First-principles data

| Formula | Space group | System | Method | Remark | Result |
|---|---|---|---|---|---|
| TaAlN2 (tantalum aluminum nitride) | #156 | (11-20) surface plane, d_slab = 4.7 Å | r2SCAN | - | surface formation energy 1.60 J m-2 |
| BiSF | - | O at the S position in a sheet, x_O = 14.3% | HSEsol | - | computed largest gap near EF 2.648 eV; computed occupied-unoccupied gap 2.648 eV |
| filled skutterudite Ru4LaAs12 | - | Sn at the As position, 1 in every 24 substituted | HISS | - | near-Fermi-level density of states (DOS, window half-width ≈ 0.4 eV) 0.243 states/eV per atom |
| Ca2MgPd3As4 (calcium magnesium palladium arsenide) | #115 | Pt at the Pd position (4-fold site), 1 in every 12 substituted | PET-OMat-S (machine-learned potential) | - | energy of substitution 0.09 eV |
| Ba2Li2PSb | #187 | - | LDA | - | computed smallest valence-to-conduction band gap at the same k-point 0.720 eV |
| Al2Ga2AsSb3 | #8 | - | HSE06 | - | computed occupied-unoccupied gap 0.182 eV |
| HfGeO4 | #141 | neutral H interstitial, 36-atom simulation cell, with respect to the elemental phases | rVV10 | doubtful: it includes the strain energy of another functional's geometry | E_form 2.02 eV |
| intermetallic MgIrZn2 | #139 | - | TASK | - | near-Fermi-level density of states (DOS, window half-width ≈ 0.4 eV) 0.300 states/eV per atom |